First-principles data

1. SnHf3S8, sheet: vdW-DF-C09 average in-plane Young's modulus Y2D 69.25 N/m
2. CuO (cupric oxide) (P42/mmc): r²SCAN+rVV10 (remark: doubtful: it includes the strain energy of another functional's geometry) ΔHf -0.8 eV atom⁻¹ [observed: CuO (tenorite, C2/c): formation enthalpy -157.3 kJ/mol, or -0.8152 eV/atom (298 K)]
3. Al7Ni (I4/mmm), biaxially strained by +1.2% in the (001) plane: PBEsol density of states within about 0.2 eV of the Fermi energy 0.322 states/eV per atom, average of the two in-plane principal stresses (tension taken as positive) 2.678 GPa
4. HfLi8O6 (R-3), pressure: 2.5 GPa: LAK CBM effective mass 1.58 mₑ
5. Ni4CaO8 (R-3m), biaxially strained by -1.2% in the (0001) plane: LDA (remark: doubtful) density of states within about 0.4 eV of the Fermi energy 0.526 states/eV per atom, degree of spin polarisation around EF 33.00 %
6. Ca6As2Cl3Br3 (Pmmm), (001) in-plane biaxial strain of -4.5%, no out-of-plane cell relaxation: PBEsol mh* (harmonic average over directions) 0.312 mₑ, strain energy 45.98 meV atom⁻¹, average of the two in-plane principal stresses (tension taken as positive) -6.476 GPa
7. Ga3InSc2N6 (Amm2): PBE CBM effective mass 0.13 mₑ
8. Zr3HfN4 (P-6m2): rVV10 (remark: doubtful: it includes the strain energy of another functional's geometry) ΔHf -1.7 eV atom⁻¹
9. MgCdZn2O4 (R3m): PBEsol ΔHf -1.6 eV atom⁻¹
10. 3R-MoSSe: optB88-vdW atomic volume 20 Å³ per atom
11. NbSe2 (niobium diselenide), sheet, uniaxial ε = +2% along the shortest lattice translation: PBE work function φ 4.9 eV
12. ZrPI, sheet, +1% in-plane biaxial strain: r²SCAN minimum optical phonon frequency ω_min at the Γ point (imaginary modes negative) 81.53 cm^-1
13. Sn3MoS8 (R-3m), biaxially strained by -1.2% in the (11-20) plane: PBE ε⊥ (normal to the (11-20) plane) 0.785 %
14. orthorhombic tridymite (silica) (C2221), +3% [010] uniaxial strain: Tersoff (force field) strain energy 4.105 meV atom⁻¹, axial stress under uniaxial loading (tensile positive) 2.889 GPa
15. half-Heusler NbCoSb (F-43m), +1.6% biaxial strain in the (001) plane: PBEsol (remark: doubtful: the average over energy may be far from the value at the Fermi level itself, and can even change the other way) density of states within about 0.2 eV of the Fermi energy 1.569 states/eV per atom
16. TaNbP2 (P3m1): PBE ΔHf -0.2 eV atom⁻¹
17. AlScN2 (R-3m), (10-10) in-plane biaxial strain of +1%, no out-of-plane cell relaxation: rev-vdW-DF2 mh* (harmonic average over directions) 0.482 mₑ, strain energy 3.384 meV atom⁻¹, average of the two in-plane principal stresses (tension taken as positive) 5.375 GPa
18. MoSiC2 (Pm), Pm ordered phase, 50% dissimilar pairs: PBE D_calc 5.243 g/cm^3, mean nearest-neighbour (NN) spacing 1.936 angstrom
19. Ti3ScN4 (Pm-3m), biaxially strained by +2% in the (001) plane: PBE atomic volume 10 Å³ per atom
20. cubic perovskite barium zirconate, +1.5% [001] uniaxial strain: mBJ CBM effective mass 0.61 mₑ
21. AgInSn2 (P-3m1): rev-vdW-DF2 computed E_gap 0.0 eV
22. Al3Ta2C4 (P63/mmc), (11-20) in-plane biaxial strain of +2%, no out-of-plane cell relaxation: r²SCAN (remark: doubtful) strain energy 13.88 meV atom⁻¹
23. Ni2La3B2N3 (I4/mmm), biaxially strained by +2.4% in the (001) plane: r²SCAN computed E_gap 0.0 eV [observed: unstrained Ni2La3B2N3 (I4/mmm): band gap 0 eV (a metal, no gap)]
24. LaB2 (P6/mmm), biaxially strained by +3% in the (11-20) plane: PET-MAD-S 1.6 (machine-learned potential) (remark: without LO-TO splitting) highest phonon wavenumber at q = 0 (without LO–TO splitting) 650 cm^-1
25. BN (boron nitride) (P-6m2), starting from the WC-type structure: SevenNet-0 (machine-learned potential) (remark: doubtful: it includes the strain energy of another functional's geometry) ΔHf 1.3 eV atom⁻¹ [observed: BN (phase not stated): formation enthalpy -254.1 kJ/mol (298 K)]
26. SnOsMn (P63/mmc): PBEsol (remark: doubtful) lattice parameter c 5.400 angstrom
27. Co2NiSi6 (P-3m1): r²SCAN (remark: doubtful: it includes the strain energy of another functional's geometry) ΔHf -0.4 eV atom⁻¹
28. InAg (P4/mmm), biaxially strained by +2.4% in the (001) plane: LDA atomic volume 19 Å³ per atom
29. Sr2CaMoO6 (Fm-3m), at 8 GPa: PBE (remark: doubtful) mh* (harmonic average over directions) 1.509 mₑ
30. SnCdCu2O4 (P4mm): rev-vdW-DF2 lattice constant a 3.838 angstrom, lattice parameter c 7.638 angstrom, D_calc 6.230 g/cm^3, mean nearest-neighbour (NN) spacing 2.027 angstrom
31. TiMo7 (P2/m), +1.8% shear strain between [100] and [010]: EAM (force field) strain energy 1.769 meV atom⁻¹, shearing stress 1.987 GPa
32. MgLaTl (P-62m), -0.8% uniaxial strain along [11-20]: PBEsol (remark: doubtful) density of states within about 0.2 eV of the Fermi energy 0.260 states/eV per atom